DFT results

Calculations on orthorhombic Pt₂GeBi (space group Pbcm) with PET-MAD-S 1.6 (machine-learned potential) yield a lowest ω_opt(Γ) (< 0 if imaginary) of 36.59 cm^-1.